Computed values

crystal	space group	theory	remark	result
VMoRh6	P-6m2, #187	DFT-r2SCAN	-	450 nm reflectance 74 %; 550 nm reflectance 73 %; 633 nm reflectance 69 %; 650 nm reflectance 68 %
Li2RuCdH6	Cm, #8	DFT-r2SCAN	-	minimum ruthenium–hydrogen bond distance d_min 1.69 angstrom; minimum lithium–hydrogen bond distance d_min 1.93 angstrom; minimum cadmium–hydrogen bond distance d_min 2.12 angstrom
Li2VO2F2	Cm, #8	DFT-HSE06	-	calculated electronic band gap 2.7 eV
CrCo2Ni6	Fmmm, #69	DFT-r2SCAN	-	average Bader charge of Cr 0.83 e; average Bader charge of Co 0.05 e; average Bader charge of Ni -0.16 e
LiAgCeCl6	P-31c	r2SCAN+rVV10	-	mean Bader basin volume V_Bader of Li 3.6 Å^3; mean Bader basin volume V_Bader of Ag 18.9 Å^3; mean Bader basin volume V_Bader of Ce 17.7 Å^3; mean Bader basin volume V_Bader of Cl 29.9 Å^3
Y3RhGa5	P-62m	DFT-r2SCAN	-	bare intraband plasma frequency ħω_p 3.09 eV; smallest eigenvalue of the unscreened plasma frequency tensor 2.87 eV; energy of the lowest plasmon mode 14.16 eV; opaque-surface solar absorptance α_sol 48 %; T_vis of a 10 nm film 20 %; bandwidth of hyperbolic dispersion 0.00 eV
KLiAgPS4	I-4, #82	r2SCAN shifted to the HSE06 gap	-	direct-transition absorption onset at α = 1 × 10⁴ cm⁻¹ 3.83 eV; calculated onset energy in excess of the band gap E_g 0.85 eV; direct-transition absorption onset at α = 10 × 10⁴ cm⁻¹ 4.47 eV; absorption coefficient at 589 nm from direct transitions 0.00 per μm; theoretical maximum power conversion efficiency of a 0.5 μm thick solar cell from direct absorption 0.5 %
Sr3MoO6	P21/c	DFT-r2SCAN	-	electron DOS mass m_de 1.4 m_0; effective density of states in the conduction band at 300 K 4e+19 cm^-3; gap to the next-higher conduction band 0.00 eV; m_h 5.2 m_0; density of states effective mass of holes 12 m_0; valence-band effective DOS at 300 K 1e+21 cm^-3
Sc4Ti2Ge3N3	C2/c, #15	DFT-r2SCAN	-	number of electrons in occupied 4p states per Ge atom 3.0; E_F-referenced center of mass of the occupied Ge 4p partial DOS -3.11 eV; number of electrons in occupied 2p states per N atom 4.2; E_F-referenced center of mass of the occupied N 2p partial DOS -4.78 eV
K2Yb2BiAs	P4mm	r2SCAN+rVV10	-	average Bader charge of K 0.74 e; average Bader charge of Yb 1.24 e; average Bader charge of Bi -1.94 e; average Bader charge of As -2.02 e
RhSb2O6	P4_2/mnm, #136	DFT-r2SCAN	-	volume per atom 12 Å³ per atom
Ca2PtAl3	R-3m, #166	DFT-r2SCAN	-	interband contribution to ε_2 at 3 eV 5.0; interband contribution to ε_2 at 5 eV 6.8
Ti2VNi	P4/mmm, #123	DFT-r2SCAN	metallic, and in good metals electrons carry most of the heat	Wiedemann–Franz estimate of the electron thermal conductivity in PBEsol at 300 K 23 W m⁻¹ K⁻¹; Pugh's ratio B/G 3.21; longitudinal acoustic velocity 5.81 km/s; transverse speed of sound 2.72 km/s; average sound velocity 3.07 km/s; Debye temperature T_D 376 K; minimal lattice thermal conductivity (k_min) 1.1 W m⁻¹ K⁻¹
YPd6Cu6	Immm, #71	DFT-r2SCAN	-	volume per atom 14 Å³ per atom
ZrCu4Zn5	P4/mmm, #123	DFT-r2SCAN	-	number of electrons in occupied 4d states per Zr atom 3.6; E_F-referenced center of mass of the occupied Zr 4d partial DOS -1.65 eV; number of electrons in occupied 3d states per Cu atom 9.8; E_F-referenced center of mass of the occupied Cu 3d partial DOS -3.36 eV; number of electrons in occupied 3d states per Zn atom 10; E_F-referenced center of mass of the occupied Zn 3d partial DOS -7.59 eV
Cs3Ag2CdCl9	P-3m1, #164	r2SCAN+rVV10	-	mean Bader basin volume V_Bader of Cs 35.4 Å^3; mean Bader basin volume V_Bader of Ag 15.8 Å^3; mean Bader basin volume V_Bader of Cd 15.2 Å^3; mean Bader basin volume V_Bader of Cl 28.3 Å^3